When monoclinic molybdenum oxydibromide (MoOBr2) in C2/c is calculated with a test of r²SCAN+U+rVV10's magnetic order (no splitting calculated), the average altermagnetic spin splitting (HSE06) is 0.000 eV.
When Re3OsN in Pmm2 is calculated with r2SCAN, the magnetic moment is 0.00 Bohr magnetons per atom.
We ran r²SCAN+U on Cu3CdMnSbO6 in C2 and found that its formation energy from the elements is -1.30 eV atom⁻¹.
When orthorhombic ZnCoFe2V2O10 in Pmn21 is calculated with r²SCAN+U, the formation energy from the elements is -1.93 eV atom⁻¹.
We ran r²SCANh on monoclinic MgBe2H6 in P21 and found that its computed energy gap is 5.89 eV.
We ran r²SCAN+U+rVV10 on Ni2Mo3Cl14 in P1 and found that its V/N is 23.1 Å³/atom.
We ran r2SCAN on MgZn3S4 in P-43m and found that its shear elastic modulus is 30 GPa and its Young's modulus is 80 GPa.
When ilmenite-type magnesium metastannate is calculated with HSE06, the V/N is 11.2 Å³/atom.
We ran PBEsol+DMFT at 600 K with no U on the anions and a fixed double counting on orthorhombic Ca2La4Ni3N6 in Immm (double counting: fixed, bands: pbesol, kelvin: 600) and found that its share of the density of states projected onto magnetic ions at the poorer gap edge in dynamical mean-field theory (0 if there is no gap or a wide band sets it) is 0.00 %.
When orthorhombic LiCoRuO4 in Imma is calculated with r2SCAN, the magnetic moment is 0.14 Bohr magnetons per atom.
We ran r2SCAN on TaFe3 in I-42d and found that its shear elastic modulus is 106 GPa and its Young's modulus is 268 GPa.
When orthorhombic cesium strontium iodide (CsSrI3) in Pnma is calculated with r2SCAN, the magnetic moment is 0.00 Bohr magnetons per atom.